formula, functional, remark, result
Fdd2 Y3Ge5(010) on P21/c TaON(100), r²SCAN+rVV10, -, shortest distance across 2.18 Å; interface dipole -1.53 eV
"rhombohedral Ni₃S₂(011̄2)/trigonal BaZnO₂(101̄2) junction, fit 2", r²SCAN+rVV10, this method failed a lab check: work of separation, work of separation 1.16 J/m²
MgAl₂Se₄/BiOBr van der Waals heterostructure, r²SCAN+rVV10 with HSE06 band edges, this method failed a lab check: barrier for holes, hole barrier from the lower sheet into the upper -2.61 eV
cubic YPd₃(111)/rhombohedral Bi₂Te₃(0001) junction, r²SCAN+rVV10, -, shortest distance across 2.62 Å; interface dipole -0.199 eV
"P-6m2 NbN(10-10) on R-3m LaCuO2(01-12), fit 2", r²SCAN+rVV10, this method failed a lab check: work of separation, work of separation 1.07 J/m²
cubic SrTiO₃(110)/cubic ScPtSb(110) junction, r²SCAN+rVV10, -, work of separation 1.49 J/m²; shortest distance across 1.98 Å; interface dipole -0.198 eV
Al0.4375Ga0.5625N/Al0.0625Ga0.9375N on GaN(0001), HSE06+SOC, this method failed a lab check: barrier for holes, hole barrier from the first layer into the second -0.234 eV
"P63/mmc MoS2(0001) on Pm-3m SrTiO3(100), fit 2", r²SCAN+rVV10, -, work of separation 0.526 J/m²; shortest distance across 2.84 Å; interface dipole -0.170 eV
Ta(100)/1L-InSe junction, r²SCAN+rVV10 with HSE06 band edges, "the sheet didn't stay whole; this method failed a lab check: a barrier's change between two contacts, against spectra", electron barrier 0.869 eV; hole barrier 1.54 eV
cubic SrTiO₃(110) covered by trigonal Si₃N₄(101̄0), r²SCAN+rVV10 with HSE06 band edges, -, valence offset (film less substrate) 1.92 eV; conduction offset (film less substrate) 4.73 eV
"Pmc21 ScAlN2(010) [wurtzite (10-10)] on P3221 SiO2(10-11), fit 4", r²SCAN+rVV10 with HSE06 band edges, -, valence offset (film less substrate) 2.85 eV; conduction offset (film less substrate) -0.801 eV
"I-42m Zr3GeO8(001) on Fm-3m BaSe(100), fit 2", r²SCAN+rVV10, -, work of separation 0.835 J/m²; shortest distance across 2.32 Å; interface dipole 0.968 eV
rhombohedral Ba₂NF(101̄4) covered by tetragonal InGaP₂(001) [zincblende (100)], r²SCAN+rVV10 with HSE06 band edges, -, valence offset (film less substrate) -0.428 eV; conduction offset (film less substrate) -0.486 eV
monoclinic Ba₂TiO₄(010)/hexagonal MoTe₂(0001) junction, r²SCAN+rVV10, -, work of separation 0.290 J/m²; shortest distance across 3.16 Å; interface dipole -0.588 eV
hexagonal Ru(101̄0)/FeB-type TiB(001) junction, r²SCAN+rVV10, -, work of separation 5.30 J/m²; shortest distance across 2.12 Å; contact potential 1.25 eV
body-centered cubic Nb(110)/cubic ZnAl₂O₄(110), r²SCAN+rVV10 with HSE06 band edges, this method failed a lab check: a barrier's change between two metals on one substrate, electron barrier 1.80 eV; hole barrier 4.24 eV